DFT results

Calculations on Np$_{4}$SO$_{3}$ (Pm-3m, No. 221) with DFT-PBEsol yield a formation energy of -1.7 eV per atom.

Calculations on a (10-10)-oriented surface of LaRh$_{2}$ (P6$_{3}$/mmc, No. 194) (4.6 Å thin film) with rev-vdW-DF2 (remark: doubtful: it includes the strain energy of another functional's geometry) yield a surface energy of 1.6 J/m².

With HSE12s, we obtain for a (110)-oriented surface of RuRhAlSi (F-43m, No. 216) (8.3 Å thin film) (remark: doubtful: it includes the strain energy of another functional's geometry) a surface energy of 1.9 J/m².

With N12, we obtain for a (100)-oriented surface of ordered In$_{0.8}$Al$_{0.2}$P$_{0.8}$Sb$_{0.2}$ (Imm2, No. 44) (8.4 Å thin film) a computed band gap of 0.8 eV.

With DFT (r2SCAN), we obtain for a (10-10)-oriented surface of Ta$_{2}$Ni$_{3}$Zn (P6$_{3}$/mmc, No. 194) (8.4 Å thin film) a surface energy of 2.8 J/m².

Calculations on a (11-20)-oriented surface of AuSn$_{2}$Bi (R-3m, No. 166) (4.2 Å thin film) with DFT (r2SCAN) yield a surface energy of 0.4 J/m².

With DFT (r2SCAN), we obtain for the (010) surface of Y2Rh2In (Immm) (11.6 Å film) a surface energy of 1.5 J/m².

With hybrid DFT (HSE06), we obtain for Co$_{6}$Ga$_{5}$Al (Cmmm, No. 65) a density of states within about 0.4 eV of the Fermi level of 0.339 states/eV per atom.

Calculations on NbAu$_{2}$ (P6/mmm, No. 191) with hybrid DFT (HSE06) yield a density of states within about 0.4 eV of the Fermi level of 0.257 states/eV per atom.

With r2SCAN+rVV10, we obtain for $\mathrm{O_{i}}^{0}$ in ordered Sn$_{0.125}$Ge$_{0.125}$Si$_{0.75}$ (P3m1, No. 156) (vs. pure elements, 32 atoms/cell) a formation energy of -3.0 eV.

With DFT-PBEsol, we obtain for a (100)-oriented surface of ZrTiCu (P4/nmm, No. 129) (7.6 Å thin film) a surface energy of 2.2 J/m².

Calculations on a (110)-oriented surface of RhPt (I4$_{1}$/amd, No. 141) (8.2 Å thin film) with DFT-PBEsol yield a surface energy of 2.6 J/m².

With DD-PBE0, we obtain for thallium tin trichloride (TlSnCl$_{3}$) (P-1, No. 2) a computed widest gap near the Fermi level of 4.096 eV and a computed gap between filled and empty levels of 4.096 eV.

Calculations on a neutral Mo-on-Ag antisite in a sheet of Ag2MoBr6 (36-atom cell) with HSE03 yield a net spin moment of the cell of 13 μB and a largest spin moment on one atom of 2.467 μB.

With DFT (r2SCAN), we obtain for Mg$_{2}$HfFeRh$_{4}$ (P4/mmm, No. 123) a density of states within about 0.4 eV of the Fermi level of 0.254 states/eV per atom, a spin polarisation near the Fermi level of 2.48 % and a largest spin moment on one atom of 3.432 μB.

Calculations on a (11-20)-oriented surface of Fe$_{2}$Co$_{3}$Ni$_{2}$ (R3m, No. 160) (4.9 Å thin film) with r2SCAN+rVV10 yield a density of states within about 0.2 eV of the Fermi level of 0.791 states/eV per atom, a spin polarisation near the Fermi level of -61.70 % and a largest spin moment on one atom of 3.272 μB.

Calculations on SrCuCrAs$_{2}$ (I-4m2, No. 119) with DFT (r2SCAN) yield a lattice constant a of 4.060 Å and a lattice constant c of 12.45 Å.

With vdW-DF3-opt1, we obtain for $\mathrm{In_{Mg}}$ in MgScPt (P31m, No. 157) (1/9 substitution) a density of states within about 0.4 eV of the Fermi level of 0.758 states/eV per atom.

With DFT (r2SCAN), we obtain for $\mathrm{C_{Ge}}$ (site 2 of 7) in Sn$_{2}$Si$_{5}$Ge$_{7}$ (P1, No. 1) (1/14 substitution) a substitution energy of 1.3 eV.

With DFT (LDA), we obtain for MnS$_{6}$F$_{2}$ (C2/m, No. 12) (remark: not the ground state; doubtful: it includes the strain energy of another functional's geometry) a formation energy of -0.6 eV per atom.

Calculations on a (110)-oriented surface of FeCo$_{2}$Al$_{3}$ (P4/mmm, No. 123) (6.0 Å thin film) with hybrid DFT (HSE06) (remark: doubtful) yield a work function of 4.5 eV.

With DFT (r2SCAN), we obtain for a (10-10)-oriented surface of ordered Sn$_{0.5}$Ge$_{0.5}$ (P6$_{3}$mc, No. 186) (15.0 Å thick hydrogen-passivated film) a distance between the film's outermost nuclei other than H of 13.62 Å and a shortest distance between two atoms other than H of 2.633 Å.

Calculations on ScAgTe$_{2}$ (P-3m1, No. 164) with hybrid DFT (HSE06) yield a lattice constant a of 4.203 Å and a lattice constant c of 6.934 Å.

With DFT-PBEsol, we obtain for a (110)-oriented surface of Sn$_{4}$BiTe$_{5}$ (I4/m, No. 87) (14.1 Å thin film) a work function of 3.8 eV.

Calculations on $\mathrm{S_{O}}$ (site 2 of 2) in YScCu$_{2}$O$_{4}$ (P-3m1, No. 164) (1/16 substitution) with hybrid DFT (HSE06) yield a computed widest gap near the Fermi level of 3.572 eV and a computed gap between filled and empty levels of 3.572 eV.

Calculations on $\mathrm{V_{Al}}^{0}$ in TiGaAl (I4$_{1}$/amd, No. 141) (vs. pure elements, 24 atoms/cell) with r2SCAN+D3(BJ) yield a formation energy of 2.2 eV.

Calculations on $\mathrm{V_{Cu}}^{0}$ in CuInHf$_{2}$O$_{6}$ (R3, No. 146) (70-site supercell) with r2SCAN+D3(BJ) yield a mean outward shift of the defect site's first shell of neighbours of 0.143 Å and a largest shift of a host atom of 0.144 Å.

Calculations on $\mathrm{Rb_{Ba}}$ (9-fold site) in Ba$_{3}$Sc$_{4}$O$_{9}$ (R-3m, No. 166) (16.7% Rb-doped) with DFT (r2SCAN) yield a lattice constant a of 5.794 Å, a lattice constant c of 23.80 Å, a mean distance from the doped site to its 9 nearest neighbours of 2.897 Å and a change in volume per atom of 0.118 %.

Calculations on Ag$_{4}$Cu$_{3}$ (C2/m, No. 12) with HISS yield a density of states within about 0.2 eV of the Fermi level of 0.206 states/eV per atom.

With DFT-PBEsol, we obtain for TiNbCN (I4$_{1}$md, No. 109) a lowest optical phonon at the zone centre (negative if imaginary) of 207.6 cm⁻¹.

With PBEsol+DMFT, we obtain for tetragonal Rb2TlFeO4 (I-4, #82) (remark: not the ground state) a computed band gap of 1.6 eV.

Calculations on a (11-20)-oriented surface of Nb$_{3}$CrAl$_{2}$C$_{2}$ (P3m1, No. 156) (4.6 Å thin film) with hybrid DFT (HSE06) (remark: doubtful: it includes the strain energy of another functional's geometry) yield a surface energy of 2.6 J/m².